DFT results

compound & case & method & remark & result \\
\hline
perovskite BaTiO$_3$:Hf (3 Hf_Ti per 8 f.u.) & single SQS realization, lattice and atoms fully relaxed at zero pressure, Cm, axes a$_{pc}$ ≤ b$_{pc}$ ≤ c$_{pc}$ & r2SCAN+rVV10 & not checked against measurements; includes local shifts around the defects & mean Ti polar displacement along the a axis 0.052 Å; mean polar off-centring of titanium along the b axis 0.120 Å; mean Ti polar displacement ⟨u$_c$⟩ 0.120 Å \\
TiO$_2$:Lu (rutile, 2 Lu_Ti + 1 V_O in 8 f.u.) & stress-free orthorhombic cell (Imm2), most stable ordering examined, axes of the rutile prototype with a ≤ b & r2SCAN+rVV10 & not checked against measurements; undoped rutile TiO2 comes out much too soft; includes local shifts around the defects & mean Ti polar displacement along the a axis 0.070 Å; mean polar off-centring of titanium along the b axis 0.070 Å; mean Ti polar displacement ⟨u$_c$⟩ 0.000 Å; ionic polarisation using formal charges 9.6 μC cm⁻² \\
BaTiO$_3$ perovskite & coherently strained (111) film, biaxial ε$_∥$ = 0%, R3m symmetry, referred to pseudocubic axes with c ≥ b ≥ a & LDA & not checked against measurements; functionals give different space groups & mean Ti polar displacement along the a axis 0.071 Å; mean polar off-centring of titanium along the b axis 0.079 Å; mean Ti polar displacement ⟨u$_c$⟩ 0.079 Å \\
rutile cell of 8 TiO$_2$ formula units with substitution of 1 Sc for Ti and 1 F for O & stress-free orthorhombic cell (Imm2), most stable ordering examined, axes of the rutile prototype with a ≤ b & PBEsol & not checked against measurements; undoped rutile TiO2 comes out much too soft; includes local shifts around the defects & mean Ti polar displacement along the a axis 0.031 Å; mean polar off-centring of titanium along the b axis 0.031 Å; mean Ti polar displacement ⟨u$_c$⟩ 0.000 Å; ionic polarisation using formal charges 6.3 μC cm⁻² \\